Simulation summary

* Ruddlesden-Popper Sr$_2$SnO$_4$ (space group I4/mmm), biaxially strained by +1.5% in the (001) plane, cell otherwise fixed: rigid-ion Morse (force field) E(ε) − E(0) 5.398 meV per atom, average in-plane stress (σ$_{xx}$ + σ$_{yy}$)/2 (tensile > 0) 3.670 GPa
* PbBr$_2$ (space group Cmce), (001)-plane biaxial strain: -0.5%: rev-vdW-DF2 longest center-to-vertex distance in the Pb coordination polyhedron 3.056 angstrom
* rock-salt ScAs: PBEsol Voigt-Reuss-Hill Poisson ratio ν$_{VRH}$ 0.241, polycrystalline longitudinal sound velocity 5.830 km s⁻¹, v$_t$ (polycrystal) 3.407 km s⁻¹, elastic-constant Debye temperature T$_D$ 415.8 K
* CuCrSnS$_4$ (space group Imma): PBE net magnetization 0.20 μ_B/atom
* ZrHf$_3$O$_8$ (space group Immm): r2SCAN average electron effective mass 0.88 m_0
* Mg$_3$NiO$_4$ (space group Pm-3m): r2SCAN net magnetization 0.00 μ_B/atom
* HfTiN2 (space group P4/mmm): PBE formation energy per atom -1.72 eV per atom
* Cu$_3$CSe (space group Amm2): PBE cell length a 3.985 angstrom, length of lattice vector b 6.134 angstrom, length of lattice vector c 5.338 angstrom, density ρ 7.168 g/cc, mean nearest-neighbour distance 2.118 angstrom, min. Cu–1NN distance 2.010 angstrom
* Ca3SnI8 (space group P3m1), -1% biaxial strain in the (0001) plane: rev-vdW-DF2 calculated lowest direct band-gap energy E$_{dir}$ 2.234 eV
* HfTiN (space group Cmmm), uniaxial [100] strain of -1.5%: r2SCAN near-Fermi-level density of states (DOS, window half-width ≈ 0.2 eV) 0.427 states/eV per atom, E(ε) − E(0) 3.433 meV per atom, uniaxial stress (+ tensile, − compressive) -5.316 GPa
* GaAlSb2 (space group P-4m2): PBEsol average volume per atom 29.7 Å^3/atom
* antifluorite K$_2$Te, 1 GPa: r2SCAN cell length a 8.022 angstrom, density ρ 2.648 g/cc, mean nearest-neighbour distance 3.473 angstrom, min. K–1NN distance 3.473 angstrom, longest center-to-vertex distance in the K coordination polyhedron 3.473 angstrom, change in cell volume -5.922 %; vs experiment: K2Te (fluorite, Fm-3m) at ambient pressure: a = 8.15 Å (X-ray diffraction), density = 2.51 g/cm³ (X-ray)